Calculated properties

formula; functional; result
neutral VV center in 3C-SiC with Ge at the side site under (+2, +2, −2)% strain; our DFT code (PBE, 216 sites); "axial ZFS parameter 782.1 MHz; a_iso(¹³C) at C1 60.7 MHz; b(¹³C) at C1 21.1 MHz"
negatively charged NV center in cubic SiC with a back tin atom; VASP (PBE); "axial ZFS parameter 1524 MHz; rhombic ZFS parameter 43.5 MHz; a_iso(¹³C) at C1 60.1 MHz; b(¹³C) at C1 21.2 MHz"
diamond NV⁻ (back-site Si) at strain ε = (+1, −2, −0.5)%; PBE spin-spin tensor; "axial ZFS parameter 2783 MHz; rhombic ZFS parameter 160 MHz"